Task: estimate the PBEsol on HSE06 geometries result for a pair made of a substitutional titanium impurity at the gallium site and a gallium monovacancy (Ti_Ga–V_Ga) in monoclinic gallium oxide (charge 0, spin 1, on the Ga site with 4 O at a mean 1.84 Å and the Ga site with 4 O at a mean 1.84 Å, about C2h symmetry).
Answer: sum of Ga atomic spin populations -0.03 electrons, sum of O atomic spin populations 2.03 electrons and sum of Ti atomic spin populations 0.00 electrons

Q: What does DD-PBE0 on HSE06 geometries give for a vacancy of Ga next to interstitial H in InGaZnO4 [P2/m] (Ga and Zn ordered in rows, charge -1, spin 1/2, about C1 symmetry) (remark: this charge is never the stable one)?
A: The sum of Ga atomic spin populations is -0.01 electrons, the sum of H atomic spin populations is 0.00 electrons, the sum of In atomic spin populations is 0.00 electrons, the sum of O atomic spin populations is 0.99 electrons and the sum of Zn atomic spin populations is 0.02 electrons.

Task: estimate the DD-PBE0 on HSE06 geometries result for P on N's site next to a vacancy of N in wurtzite GaN [P63mc] (charge 0, spin 1/2, about Cs symmetry).
Answer: sum of Ga atomic spin populations 0.64 electrons, sum of N atomic spin populations 0.37 electrons and sum of P atomic spin populations 0.00 electrons